At the r²SCAN+rVV10 and r²SCAN level, SnH5C2PO3 [Cc, monoclinic] shows a maximum longitudinal piezoelectric modulus e of 0.47 C/m2, a largest longitudinal piezoelectric modulus d of 19.0 pC/N, a hydrostatic d coefficient magnitude of 16.1 pC/N, a maximum g_33 over all directions of 281 mV m/N, a highest electromechanical coupling constant K² (thickness mode) of 12.4 % and a highest electromechanical coupling k² in the thickness-shear mode of 5.6 %. According to r²SCAN+rVV10 and r²SCAN, AgCuAl2Te4 [I-42m, tetragonal] has a maximum longitudinal piezoelectric modulus e of 0.01 C/m2, a largest longitudinal piezoelectric modulus d of 0.2 pC/N, a largest shear piezoelectric strain coefficient of 0.7 pC/N, a hydrostatic d coefficient magnitude of 0.0 pC/N, a maximum g_33 over all directions of 2.7 mV m/N and a highest electromechanical coupling constant K² (thickness mode) of 0.0 %. According to r2SCAN, Zn2GaTaN4 [Pmn2_1, orthorhombic] has a maximum longitudinal piezoelectric modulus e of 0.78 C/m2, a largest longitudinal piezoelectric modulus d of 4.4 pC/N, a largest shear piezoelectric strain coefficient of 5.8 pC/N, a hydrostatic d coefficient magnitude of 0.5 pC/N, a maximum g_33 over all directions of 37.4 mV m/N and a highest electromechanical coupling constant K² (thickness mode) of 1.9 %. At the r2SCAN level, Ba2Ti6O11N2 [Cm] shows a maximum longitudinal piezoelectric modulus e of 0.74 C/m2, a largest longitudinal piezoelectric modulus d of 3.1 pC/N, a largest shear piezoelectric strain coefficient of 7.2 pC/N, a hydrostatic d coefficient magnitude of 3.2 pC/N, a maximum g_33 over all directions of 9.9 mV m/N and a highest electromechanical coupling constant K² (thickness mode) of 0.4 %. At the r²SCAN+U and HSE06 level, CrZrNbO6 [P4_2nm, tetragonal] shows a maximum longitudinal piezoelectric modulus e of 0.62 C/m2, a largest longitudinal piezoelectric modulus d of 2.0 pC/N, a largest shear piezoelectric strain coefficient of 3.9 pC/N, a hydrostatic d coefficient magnitude of 2.4 pC/N, a maximum g_33 over all directions of 6.9 mV m/N and a highest electromechanical coupling constant K² (thickness mode) of 0.4 %. According to r2SCAN, ordered Mg0.125Zn0.875Se [F-43m, cubic] has a maximum longitudinal piezoelectric modulus e of 0.04 C/m2, a largest longitudinal piezoelectric modulus d of 0.5 pC/N, a largest shear piezoelectric strain coefficient of 0.8 pC/N, a hydrostatic d coefficient magnitude of 0.0 pC/N, a maximum g_33 over all directions of 5.9 mV m/N and a highest electromechanical coupling constant K² (thickness mode) of 0.0 %. At the r²SCAN+U and HSE06 level, SrVMoO6 [P1, triclinic] shows a maximum longitudinal piezoelectric modulus e of 0.55 C/m2, a largest longitudinal piezoelectric modulus d of 8.1 pC/N, a largest shear piezoelectric strain coefficient of 15.6 pC/N, a hydrostatic d coefficient magnitude of 3.2 pC/N, a maximum g_33 over all directions of 52.7 mV m/N and a highest electromechanical coupling constant K² (thickness mode) of 1.4 %. At the r²SCAN+U and HSE06 level, Sr8V6O19 [C2, monoclinic] shows a maximum longitudinal piezoelectric modulus e of 0.58 C/m2, a largest longitudinal piezoelectric modulus d of 2.5 pC/N, a largest shear piezoelectric strain coefficient of 2.0 pC/N, a hydrostatic d coefficient magnitude of 2.0 pC/N, a maximum g_33 over all directions of 16.0 mV m/N and a highest electromechanical coupling constant K² (thickness mode) of 0.9 %. At the r2SCAN level, Ca3P4 [Fdd2, orthorhombic] shows a maximum longitudinal piezoelectric modulus e of 0.26 C/m2, a largest longitudinal piezoelectric modulus d of 2.6 pC/N, a largest shear piezoelectric strain coefficient of 3.3 pC/N, a hydrostatic d coefficient magnitude of 2.7 pC/N, a maximum g_33 over all directions of 20.4 mV m/N and a highest electromechanical coupling constant K² (thickness mode) of 0.5 %. According to r²SCAN and HSE06, La5Gd3O12 [P1, triclinic] has a maximum longitudinal piezoelectric modulus e of 0.13 C/m2, a largest longitudinal piezoelectric modulus d of 0.7 pC/N, a largest shear piezoelectric strain coefficient of 0.7 pC/N, a hydrostatic d coefficient magnitude of 0.7 pC/N, a maximum g_33 over all directions of 4.6 mV m/N and a highest electromechanical coupling constant K² (thickness mode) of 0.1 %. According to r2SCAN, BeCN2 [I-4m2, tetragonal] has a maximum longitudinal piezoelectric modulus e of 0.13 C/m2, a largest longitudinal piezoelectric modulus d of 1.5 pC/N, a largest shear piezoelectric strain coefficient of 6.0 pC/N, a hydrostatic d coefficient magnitude of 0.0 pC/N, a maximum g_33 over all directions of 27.4 mV m/N and a highest electromechanical coupling constant K² (thickness mode) of 0.2 %. At the r²SCAN+U and HSE06 level, Sc2AlCrO6 [R3, rhombohedral] shows a maximum longitudinal piezoelectric modulus e of 1.84 C/m2, a largest longitudinal piezoelectric modulus d of 8.0 pC/N, a largest shear piezoelectric strain coefficient of 7.4 pC/N, a hydrostatic d coefficient magnitude of 5.7 pC/N, a maximum g_33 over all directions of 54.0 mV m/N and a highest electromechanical coupling constant K² (thickness mode) of 8.7 %. At the r²SCAN+rVV10 and r²SCAN level, TeF4 [P2_12_12_1, orthorhombic] shows a maximum longitudinal piezoelectric modulus e of 0.19 C/m2, a largest longitudinal piezoelectric modulus d of 8.0 pC/N, a largest shear piezoelectric strain coefficient of 33.2 pC/N, a hydrostatic d coefficient magnitude of 0.0 pC/N, a maximum g_33 over all directions of 91.5 mV m/N and a highest electromechanical coupling constant K² (thickness mode) of 0.9 %. According to r²SCAN+rVV10 and r²SCAN, CdGaSbSe [R3m, rhombohedral] has a maximum longitudinal piezoelectric modulus e of 0.08 C/m2, a largest longitudinal piezoelectric modulus d of 0.8 pC/N, a largest shear piezoelectric strain coefficient of 0.8 pC/N, a hydrostatic d coefficient magnitude of 0.7 pC/N, a maximum g_33 over all directions of 7.2 mV m/N and a highest electromechanical coupling constant K² (thickness mode) of 0.1 %. At the r2SCAN level, CaAlAsO [P63mc] shows a maximum longitudinal piezoelectric modulus e of 0.50 C/m2, a largest longitudinal piezoelectric modulus d of 5.2 pC/N, a largest shear piezoelectric strain coefficient of 10.8 pC/N, a hydrostatic d coefficient magnitude of 1.9 pC/N, a maximum g_33 over all directions of 51.7 mV m/N and a highest electromechanical coupling constant K² (thickness mode) of 1.7 %. According to r2SCAN, CaAl2Sb2O7 [R32] has a maximum longitudinal piezoelectric modulus e of 0.08 C/m2, a largest longitudinal piezoelectric modulus d of 1.0 pC/N, a largest shear piezoelectric strain coefficient of 5.1 pC/N, a hydrostatic d coefficient magnitude of 0.0 pC/N, a maximum g_33 over all directions of 12.2 mV m/N and a highest electromechanical coupling constant K² (thickness mode) of 0.1 %.